First-principles data

When the (100) surface of GaAl4P5 (I-4m2) (5.8 Å film) is calculated with HSE06 hybrid DFT, the ionization potential is 6.03 eV.
We ran HSE06@PBE on the (100) surface of cotunnite-type calcium dihydride (5.9-Å-thick slab) and found that its ionization potential is 6.10 eV.
When the (112̄0) surface of LiAgCl₂ (No. 166) (7.4-Å-thick slab) is calculated with DFT (PBE), the ionization potential is 5.83 eV.
We ran DFT-LDA on the (11-20) surface of CuPt-ordered InGaP2 (R3m) (8.1 Å film) and found that its ionization potential is 5.51 eV.
We ran r2SCAN meta-GGA on an isolated sheet of SnGeS₂Se₂ (No. 6) (1-layer slab) (remark: doubtful) and found that its ionization potential is 6.37 eV.
We ran r2SCAN+rVV10 on an isolated sheet of As₄S₃Se₃ (No. 8) (3L) (remark: doubtful) and found that its ionization potential is 5.01 eV.
When Si on the Bi site (Si_Bi) in a sheet of dibismuth tritelluride (7.14% Si-doped) is calculated with DFT (PBE), the ionization potential is 4.99 eV.
When the (112̄0) surface of InAlO₃ (No. 161) (10.4-Å-thick slab) is calculated with PBE+D3, the ionization potential is 6.55 eV.
When the (010) surface of AlB₂N₃ (No. 9) (12.1-Å-thick slab) is calculated with r2SCAN meta-GGA, the ionization potential is 5.49 eV.
We ran DFT (PBEsol) on the (110) surface of rutile germanium(IV) oxide (6.3-Å-thick slab) and found that its ionization potential is 8.07 eV.
We ran PBE+rVV10L on an isolated sheet of WSeTe (No. 164) (2L) and found that its ionization potential is 4.11 eV.
When a sheet of AlOCl (Pmmn) (2 layers) is calculated with r2SCAN+D3(BJ), the ionization potential is 8.22 eV.